DFT results

[HSE06] N_O+F near the a-SiO2/a-InGaZnO4 interface (model 2), in the amorphous InGaZnO4, 1.5 Å away from interface 1 (remark: one site in one model; not checked against measurements): energy to release F to an interstitial site 7.0 Å into amorphous InGaZnO4, Fermi level at the CBM of amorphous InGaZnO4 = 0.49 eV